First-principles data

EtCOOH adsorbed on Mo(110), with half a layer of O in threefold hollows (2×1), coverage 0.89 per nm², intact | r²SCAN+rVV10 | Bader charge on the adsorbate (net, positive for electron loss): 0.02 e | ΔWF on adsorption: -0.98 eV
the gas-phase dissociative ionization e⁻ + Te(iPr)Cl → TeCl⁺ + iPr + 2 e⁻ | PBE0-D3(BJ)//ωB97X-D3(BJ) (remark: not checked against measurements) | thermochemical threshold at 0 K: 10.88 eV
dissociation of adsorbed CH$_{3}$CNHCH$_{2}$ into adsorbed CH$_{3}$CNHCH and H on Ru(0001) | optB88-vdW//rev-vdW-DF2 (remark: not checked against measurements) | Δ$_{r}$E for separately adsorbed species: -0.22 eV
wurtzite AlN with Sc on 16.7% of the cation sites, (0001) film at -3% biaxial strain, one quasi-random Al40Sc8N48 cell, single domain | GGA-PBEsol (remark: not checked against measurements) | effective piezoelectric coefficient d$_{33}$,f of a clamped film along the film normal: 3.63 pm/V
lone gold atom on a free-standing one-layer 1H-WSe$_{2}$ membrane with a top-side Se vacancy dimer | rev-vdW-DF2 on r²SCAN+rVV10 geometries (remark: the same calculation in r2SCAN+rVV10 missed its lab check) | adsorption energy at the most stable site, relative to the isolated atom (positive = bound): 3.00 eV | transition-state energy for penetration relative to the free atom: 1.45 eV | energy at the most stable site relative to an adatom on the pristine sheet: -2.14 eV | energy of the penetration transition state referenced to the adatom on the pristine sheet: 2.31 eV
NbCp(CO)3 adsorbed on Si-terminated NbSi2(10-12) | optB88-vdW//rev-vdW-DF2 (remark: the same calculation in rev-vdW-DF2 missed its lab check; the surface itself rearranges) | E$_{form}$ using solid Nb and CH$_{4}$, H$_{2}$O and H$_{2}$ gases as references: 8.26 eV
zinc-blende Si$_{0.5}$Ge$_{0.5}$, F interstitial defect (F$_{\mathrm{i}}$), chemically ordered alloy, defect charge -1, point group C_3v | r²SCAN (remark: the cell may be too small; may depend on the cell's size and k-points) | F–Si bond length at the defect: 1.847 angstrom | net μ$_{spin}$: 0 Bohr magnetons
gas-phase dissociative ionization e⁻ + SnCl2(NEt2) → SnCl(NEt2) + Cl⁺ + 2 e⁻ | r²SCAN-D4//ωB97X-D3(BJ) (remark: not checked against measurements) | thermochemical threshold at 0 K: 15.50 eV
gaseous GaCl2(AsH3), name: (arsine)dichlorogallium | CCSD(T)//ωB97X-D3(BJ) (remark: not checked against measurements) | IP_vert: 7.99 eV | AIE: 6.70 eV | EA_v: 1.83 eV | adiabatic electron affinity: 2.90 eV | negative-ion vertical detachment energy: 3.78 eV
reaction CCN* → C2* + N* on Ru/Si-terminated CsCl-type RuSi(110) | RPBE//rev-vdW-DF2 (remark: not checked against measurements) | Δ$_{r}$E for separately adsorbed species: 0.94 eV
amorphous mixed oxide of indium, gallium and zinc in the atomic proportions 2:1:1, O atom (neighbours Zn at 1.90 Å (which has 3 O), Zn at 2.01 Å (4 O), In at 2.11 Å (4 O), In at 2.33 Å (6 O); 2.67 Å from the defect) at an O vacancy (charge +1; the missing O was bonded to 2 In and 2 Zn; nearest metals In at 2.1 Å, Zn at 2.2 Å, In at 2.3 Å, Zn at 2.5 Å and Zn at 3.5 Å) | LAK on r²SCAN geometries (remark: not checked against measurements; a learned potential made the glass; it may ionize in a larger cell; this form is never the stable one in HSE06) | Fermi contact coupling A$_{iso}$ of ¹⁷O: -77.0 MHz | principal ¹⁷O hyperfine coupling constant of smallest magnitude: -67.0 MHz | intermediate-magnitude principal value of the ¹⁷O hyperfine tensor: -67.0 MHz | ¹⁷O hyperfine principal value (largest in magnitude): -97.0 MHz
V$_{3}$CP (Cmcm, #63), r2SCAN cell and atomic positions, with b > c > a | r²SCAN + Boltzmann transport with a constant mean free path (remark: not checked against measurements) | orbital contribution to the transverse MR ratio (3-axis avg., B·λ = 100 T·nm): 1.8 % | orbital contribution to the transverse MR ratio (3-axis avg., B·λ = 1000 T·nm): 43 % | longitudinal orbital MR ratio [ρ(B) − ρ(0)]/ρ(0) at Bℓ = 100 T nm, three-axis mean: 0.83 % | longitudinal orbital MR ratio [ρ(B) − ρ(0)]/ρ(0) at Bℓ = 1000 T nm, three-axis mean: 17 %